Simulation summary

Q: What does r2SCAN give for the (01$\bar{1}$1) facet of Sr$_{2}$H$_{2}$Te (#164)?
A: The surface energy is 0.28 J m⁻².

Task: estimate the r2SCAN result for the (152) surface of GaAl4As5 (Imm2).
Answer: surface energy 0.83 J m⁻²

Task: estimate the r2SCAN result for the (210) facet of Lu$_{2}$MgS$_{4}$ thiospinel.
Answer: surface energy 0.86 J m⁻²

Task: estimate the r2SCAN+rVV10 result for the (101) facet of SrEr$_{2}$Se$_{4}$ (#62).
Answer: surface energy 0.83 J m⁻²

Task: estimate the r2SCAN+rVV10 result for the (110) surface of Na2Sn2Se3 (I213).
Answer: surface energy 0.40 J m⁻²

Q: What does r2SCAN give for the (100) facet of cubic calcium zirconium oxide (#221) (remark: perhaps lowered by a distortion)?
A: The surface energy is 1.06 J m⁻².

Q: What does r2SCAN give for the (130) facet of InAl$_{2}$N$_{3}$ (#36)?
A: The surface energy is 1.85 J m⁻².

Task: estimate the r2SCAN result for the (-111) surface of La12Ga20O47Te (P1).
Answer: surface energy 1.10 J m⁻²

Task: estimate the r2SCAN result for the (001) facet of GdMg$_{2}$Rh (#63).
Answer: surface energy 0.93 J m⁻²

Q: What does r2SCAN give for the (100) surface of Ti3TaC4 (Pm-3m)?
A: The surface energy is 1.75 J m⁻².

Q: What does r2SCAN+rVV10 give for the (0001) facet of HfSn$_{6}$Te$_{8}$ (#148)?
A: The surface energy is 0.15 J m⁻².

Task: estimate the r2SCAN+rVV10 result for the (110) facet of Hf$_{2}$CoIn (#225).
Answer: surface energy 1.78 J m⁻²

Q: What does r2SCAN give for the (011) surface of Hf3AlN (Cmcm)?
A: The surface energy is 2.14 J m⁻².

Task: estimate the r2SCAN+rVV10 result for the (310) facet of Ag$_{2}$CdGeTe$_{2}$Se$_{2}$ (#5).
Answer: surface energy 0.41 J m⁻²

Task: estimate the r2SCAN result for the (100) facet of Y$_{6}$Bi$_{17}$VO$_{36}$ (#1) (remark: perhaps lowered by a distortion).
Answer: surface energy 0.45 J m⁻²

Task: estimate the PBEsol result for the (111) facet of NbMoB (#63).
Answer: surface energy 3.18 J m⁻²